First-principles data

Ge1 Hf1 O8 Si2 (Cmm2) | HSE06 | formation energy from the elements -2.56 eV per atom
HfAuCuIn (F-43m) | LDA | formation energy from the elements -0.32 eV per atom
In1 K1 O2 (P3̄m1) | r2SCAN | formation energy from the elements -1.79 eV per atom
Ca1 O5 Te1 Zn1 (C2/c) | PBEsol | formation energy from the elements -1.77 eV per atom
Hf3Se4Te2 (C2/m) | rVV10 | formation energy from the elements -1.10 eV per atom
SrCaAu2 (Fm-3m) | r²SCAN+SOC | formation energy from the elements -0.77 eV per atom
Br1 Cl5 Fr2 Mn2 (Amm2) | HSE06 (remark: not the ground state) | formation energy from the elements -1.82 eV per atom
CuGaSiSe4 (I-4) | r2SCAN | formation energy from the elements -0.55 eV per atom
In2 Se2 Sn1 Te2 (R3m) | rVV10 | formation energy from the elements -0.36 eV per atom
Al1 N4 Sc2 Y1 (R3̄m) | PET-OMat-S (machine-learned potential) | formation energy from the elements -1.63 eV per atom
Ca5 Ge2 O2 Sr1 (I4/mmm) | HSE06 | formation energy from the elements -1.56 eV per atom
Ag8 F6 S1 (R3̄) | r²SCAN+D4 | formation energy from the elements -0.98 eV per atom
Al2SeSBr2 (P-1) | optB88-vdW (remark: doubtful: it includes the strain energy of another functional's geometry) | formation energy from the elements -1.28 eV per atom
Bi1 Nb1 O4 (I4₁/a) | r²SCAN+rVV10 | formation energy from the elements -2.34 eV per atom
NaAgGa2S4 (I-4) | r²SCAN+rVV10 | formation energy from the elements -0.92 eV per atom
Cu2 Lu1 O4 Sc1 (P3̄m1) | PBEsol | formation energy from the elements -2.38 eV per atom
As2 O1 S1 (P1̄) | OFR2 (remark: doubtful: it includes the strain energy of another functional's geometry) | formation energy from the elements -0.34 eV per atom
Cu4Zn2Si2Se7S (Pm) | TM (remark: doubtful: it includes the strain energy of another functional's geometry) | formation energy from the elements -0.34 eV per atom
Ag1 Al1 Zr2 (P4/mmm) | HSE06 | formation energy from the elements -0.27 eV per atom
Au1 Ni4 Yb1 (F4̄3m) | LDA (remark: doubtful) | formation energy from the elements -0.34 eV per atom
AgGa2Ge5 (Fmmm) | MS-PBEl (remark: doubtful: it includes the strain energy of another functional's geometry) | formation energy from the elements 0.19 eV per atom
Al1 Ga1 In1 N3 (P3m1) | LDA (remark: doubtful: it includes the strain energy of another functional's geometry) | formation energy from the elements -0.77 eV per atom
Zn2RhCu (P4mm) | optB88-vdW | formation energy from the elements -0.22 eV per atom
Al2 Bi5 In4 P1 (P3m1) | rVV10 | formation energy from the elements 0.08 eV per atom